| Formula | System | Functional | Remark | Result |
|---|---|---|---|---|
| amorphous InGaZnO4 generated with a cooling rate of 270 K/ps | O atom (bonded to 2 Ga and 1 Zn; 3.73 Å from the defect) at interstitial H (charge -1; as H on metal; nearest metals Ga at 1.8 Å, Zn at 1.8 Å, Zn at 2.0 Å, Ga at 2.7 Å and In at 3.5 Å) | DFT (r2SCAN) | such values missed their lab check; a learned potential made the glass; usually not the lowest form at this charge | quadrupole coupling C_Q of ¹⁷O 5.23 MHz; field-gradient asymmetry η 0.65 |
| In2O3 in the amorphous state | O atom (bonded to 3 In; 3.94 Å from the defect) at interstitial H (charge -1; as H on metal; nearest metals In at 1.8 Å, In at 1.9 Å, In at 2.8 Å, In at 2.9 Å and In at 3.5 Å) | LAK on r2SCAN geometries | such values missed their lab check; a learned potential made the glass; usually not the lowest form at this charge | quadrupole coupling C_Q of ¹⁷O 4.10 MHz |
| amorphous In-Ga mixed oxide with a molar In-to-Ga ratio of 2:1 | O atom (bonded to 2 In and 1 Ga; 3.91 Å from the defect) at interstitial H (charge -1; as a hydroxyl; nearest metals In at 2.4 Å, In at 2.5 Å, In at 2.6 Å, Ga at 2.8 Å and In at 3.1 Å) | LAK on r2SCAN geometries | such values missed their lab check; a learned potential made the glass; the structure isn't a minimum in HSE06; it may ionize in a larger cell; metals trap two of the electrons, and in HSE06 such forms are almost never as stable as charge +1 | quadrupole coupling C_Q of ¹⁷O 4.56 MHz |
| amorphous indium gallium zinc oxide with an atomic ratio of In:Ga:Zn = 1:1:4 | O atom (bonded to 4 Zn at 1.96 to 2.05 Å), pristine, quenched model 3 | LAK on r2SCAN geometries | such values missed their lab check; a learned potential made the glass | quadrupole coupling C_Q of ¹⁷O 3.94 MHz |
| amorphous indium gallium zinc oxide with an atomic ratio of In:Ga:Zn = 2:1:1 | O atom (bonded to 2 In and 2 Zn; 3.34 Å from the defect) at an O vacancy holding one H (charge +1; as H on metal; the missing O was bonded to 3 In and 1 Zn; nearest metals Zn at 1.9 Å, In at 2.1 Å, In at 2.5 Å, In at 2.6 Å and Zn at 3.5 Å) | HSE06 on r2SCAN geometries | such values missed their lab check; a learned potential made the glass | quadrupole coupling C_Q of ¹⁷O -2.54 MHz |
| amorphous In-Ga mixed oxide with a molar In-to-Ga ratio of 1:1 | O atom (bonded to 2 In and 1 Ga; to 3 In and 1 Ga without the defect; 3.24 Å from the defect) at an O vacancy (charge 0; the missing O was bonded to 2 In and 1 Ga; nearest metals In at 1.6 Å, In at 1.8 Å, Ga at 2.2 Å, Ga at 3.6 Å and Ga at 3.7 Å) | HSE06 on r2SCAN geometries | such values missed their lab check; a learned potential made the glass | quadrupole coupling C_Q of ¹⁷O 3.79 MHz |
| amorphous indium gallium zinc oxide with an atomic ratio of In:Ga:Zn = 4:1:1 | O atom (bonded to 3 In; 3.15 Å from the defect) at interstitial H (charge -1; as H on metal; nearest metals In at 1.8 Å, In at 2.0 Å, In at 2.9 Å, In at 3.0 Å and Ga at 3.0 Å) | DFT (r2SCAN) | such values missed their lab check; a learned potential made the glass; usually not the lowest form at this charge | quadrupole coupling C_Q of ¹⁷O 4.89 MHz; field-gradient asymmetry η 0.78 |
| amorphous In-Zn oxide (In:Zn = 1:1) | O atom (bonded to 1 In and 3 Zn; 3.51 Å from the defect) at interstitial H (charge -1; as a hydroxyl; nearest metals In at 2.3 Å, In at 2.7 Å, Zn at 2.8 Å, In at 2.8 Å and Zn at 3.0 Å) | LAK on r2SCAN geometries | such values missed their lab check; a learned potential made the glass; it may ionize in a larger cell; metals trap two of the electrons, and in HSE06 such forms are almost never as stable as charge +1; includes a lasting rearrangement of the glass | quadrupole coupling C_Q of ¹⁷O 1.66 MHz |